Computed values

Rb2Y2TeS3 in P3m1, No. 156 by r²SCAN+rVV10 -> nearest neighbours (Y–S) 2.77 Å, nearest neighbours (Y–Te) 3.04 Å, nearest neighbours (Rb–S) 3.32 Å
Cs2CaMnI6 in P-3m1, No. 164 by r²SCAN+U+rVV10 -> nearest neighbours (Mn–I) 2.93 Å, nearest neighbours (Ca–I) 3.07 Å, nearest neighbours (Cs–I) 4.13 Å
LaFe9Ge4 in I4/mcm, No. 140 by r2SCAN -> nearest neighbours (Fe–Fe) 2.47 Å, nearest neighbours (Fe–Ge) 2.49 Å, nearest neighbours (La–Ge) 3.37 Å
Ag3Au in I4/mmm, No. 139 by r2SCAN -> nearest neighbours (Ag–Ag) 2.90 Å, nearest neighbours (Ag–Au) 2.90 Å
Cr2S3 (chromium(III) sulfide) in P21/m, No. 11 by r2SCAN -> nearest neighbours (Cr–S) 2.33 Å
Ba3Ni2Ga9 in Immm by r2SCAN -> nearest neighbours (Ni–Ga) 2.41 Å, nearest neighbours (Ga–Ga) 2.62 Å, nearest neighbours (Ba–Ga) 3.32 Å, nearest neighbours (Ba–Ba) 3.63 Å
La5Te6 in C2/m, No. 12 by r²SCAN+rVV10 -> nearest neighbours (La–Te) 3.21 Å
Sr4MgAg in P21/m, No. 11 by r2SCAN -> nearest neighbours (Sr–Ag) 3.25 Å, nearest neighbours (Sr–Mg) 3.49 Å
InAsO4 (indium arsenate) in Cmcm, No. 63 by r2SCAN -> nearest neighbours (As–O) 1.66 Å, nearest neighbours (In–O) 2.09 Å
Cs3Ag2CaCl9 in P-3m1, No. 164 by r²SCAN+rVV10 -> nearest neighbours (Ag–Cl) 2.54 Å, nearest neighbours (Ca–Cl) 2.68 Å, nearest neighbours (Cs–Cl) 3.65 Å
Ba5Al in P4/mmm by r2SCAN -> nearest neighbours (Ba–Al) 3.58 Å, nearest neighbours (Ba–Ba) 3.92 Å
TlCaScCl6 in P-31c, No. 163 by r²SCAN+rVV10 -> nearest neighbours (Sc–Cl) 2.50 Å, nearest neighbours (Ca–Cl) 2.72 Å, nearest neighbours (Tl–Cl) 3.15 Å
ordered GaSb0.5P0.5 in I-42d, No. 122 by r2SCAN -> nearest neighbours (Ga–P) 2.38 Å, nearest neighbours (Ga–Sb) 2.63 Å
YRh6P4 in P-6m2, No. 187 by r2SCAN -> nearest neighbours (Rh–P) 2.32 Å, nearest neighbours (Y–P) 2.94 Å
CaMnAl9 in P63/mmc, No. 194 by r2SCAN -> nearest neighbours (Mn–Al) 2.47 Å, nearest neighbours (Ca–Al) 3.27 Å
SrGe(PO4)2 in C2/m, No. 12 by r2SCAN -> nearest neighbours (P–O) 1.51 Å, nearest neighbours (Ge–O) 1.83 Å, nearest neighbours (Sr–O) 2.59 Å
Sc8Ru2Ag in Imm2, No. 44 by r2SCAN -> nearest neighbours (Sc–Ru) 2.53 Å, nearest neighbours (Sc–Ag) 2.70 Å
Ca2Sc3S6 in C2/m by r2SCAN -> nearest neighbours (Sc–S) 2.60 Å, nearest neighbours (Ca–S) 2.79 Å
MgIn3Sn4 in P4/mmm, No. 123 by r2SCAN -> nearest neighbours (Mg–Sn) 3.15 Å, nearest neighbours (In–Sn) 3.31 Å
Sr3Hg2P4 in C2/m, No. 12 by r²SCAN+rVV10 -> nearest neighbours (P–P) 2.23 Å, nearest neighbours (Hg–P) 2.61 Å, nearest neighbours (Sr–P) 3.09 Å
Sc2VO5 in Pna21, No. 33 by r²SCAN+U -> nearest neighbours (V–O) 1.73 Å, nearest neighbours (Sc–O) 2.02 Å
LaPd2GaSi in P4/nmm by r2SCAN -> nearest neighbours (Pd–Si) 2.42 Å, nearest neighbours (Pd–Ga) 2.58 Å, nearest neighbours (La–Pd) 3.26 Å
Sr2Ca2Zn in I4/mmm, No. 139 by r2SCAN -> nearest neighbours (Ca–Zn) 3.24 Å, nearest neighbours (Sr–Sr) 3.88 Å
Ca3Ni2Ge4 in C2/m by r2SCAN -> nearest neighbours (Ni–Ge) 2.33 Å, nearest neighbours (Ca–Ge) 3.04 Å
Nb3Se5Cl7 in P21/m by r²SCAN+rVV10 -> nearest neighbours (Nb–Se) 2.27 Å, nearest neighbours (Se–Se) 2.30 Å, nearest neighbours (Nb–Cl) 2.33 Å
KCaPu2Br8 in P2/m, No. 10 by r²SCAN+rVV10 -> nearest neighbours (Ca–Br) 2.86 Å, nearest neighbours (Pu–Br) 2.91 Å, nearest neighbours (K–Br) 3.16 Å
Bi2ZnNiO6 in P21/c by r²SCAN+U -> nearest neighbours (Ni–O) 2.05 Å, nearest neighbours (Zn–O) 2.08 Å, nearest neighbours (Bi–O) 2.17 Å
LiNbO3 (lithium niobate) in C2/m, No. 12 by r2SCAN -> nearest neighbours (Nb–O) 1.94 Å, nearest neighbours (Li–O) 2.04 Å
Ni4Pd2O9 in P-3c1, No. 165 by r²SCAN+U -> nearest neighbours (Ni–O) 1.96 Å, nearest neighbours (Pd–O) 2.00 Å
La5CoRh in P21/m by r2SCAN -> nearest neighbours (La–Co) 2.60 Å, nearest neighbours (La–Rh) 2.78 Å
ordered Hg0.75Cd0.25H in Immm, No. 71 by r²SCAN+rVV10 -> nearest neighbours (H–H) 0.75 Å, nearest neighbours (Hg–Cd) 2.87 Å, nearest neighbours (Hg–Hg) 3.26 Å
Zr3PdZn8 in R3m by r2SCAN -> nearest neighbours (Zn–Zn) 2.54 Å, nearest neighbours (Zr–Zn) 2.94 Å, nearest neighbours (Pd–Zn) 2.96 Å